DFT results

Ta2Ni (space group I4/mmm, no. 139) by r²SCAN → density of states within about 0.2 eV of the Fermi level 0.963 states/eV per atom, mean Fermi velocity 3.871 10⁵ m/s
Y2Sc3In2N7 (space group R3m, no. 160), -1.5% isotropic strain within the (0001) plane by PET-OMat-S (machine-learned potential) → lowest optical phonon at the zone centre (negative if imaginary) 61.12 cm⁻¹